First-principles data

the iridium cobalt germanide IrCoGe4 (P4/mmm, tetragonal) was studied in GGA-PBEsol, where its D(E) averaged from about 0.4 eV below to about 0.4 eV above EF equals 0.438 states/eV per atom.
A neutral indium monovacancy (V_In) in Ba-In-Ga compound Ba2InGa3 (Fmmm, orthorhombic) (24-atom cell) was studied in r²SCAN, where its D(E) averaged from about 0.4 eV below to about 0.4 eV above EF equals 0.548 states/eV per atom.
Within HSE12s, palladium on the aluminum site (Pd_Al) in D0c AlPt3 (12.5% Pd) is found to have a D(E) averaged from about 0.4 eV below to about 0.4 eV above EF of 0.569 states/eV per atom.
Yttrium on the scandium site (Y_Sc) (6-fold site) in Sc8C3NS3 (R-3m, rhombohedral) (1 in 16) was studied in GGA-PBEsol, where its D(E) averaged from about 0.4 eV below to about 0.4 eV above EF equals 0.355 states/eV per atom.
Within rVV10, SnZrSSe3 (P1, triclinic) is found to have a D(E) averaged from about 0.4 eV below to about 0.4 eV above EF of 0.328 states/eV per atom.
Co substituting for Al in NiAs-type AlP (P63/mmc) (1 in 18) was studied in HSE, where its D(E) averaged from about 0.4 eV below to about 0.4 eV above EF equals 0.092 states/eV per atom.
Nb2Sn2S7Se (P3m1) was studied in HISS, where its D(E) averaged from about 0.4 eV below to about 0.4 eV above EF equals 0.273 states/eV per atom.
Within SG4, nickel on the iridium site (Ni_Ir) in Ir-Ag-Cu-Al compound IrAg2CuAl4 (P3m1, trigonal) (1 in 4) is found to have a D(E) averaged from about 0.4 eV below to about 0.4 eV above EF of 0.234 states/eV per atom.